Na2 O4 Re1 [I4/mmm, #139] by r2SCAN -> net magnetic moment 0.0 μB/atom
Ga1 In3 Nb4 Pt4 [I-42m, #121] by r2SCAN+rVV10 -> shear modulus 70 GPa, Young's modulus 186 GPa
sodium perrhenate (NaReO4) [I41/a, #88], (101) face by band alignment in G0W0 (on r2SCAN's bands) (remark: about 1.1 eV more on a face of like energy) -> ionisation energy by G0W0 at the most stable face 8.60 eV, electron affinity by G0W0 2.25 eV
Ca1 Hf3 Lu2 N6 [C2/m, #12] by r2SCAN -> volume 12 Å³/atom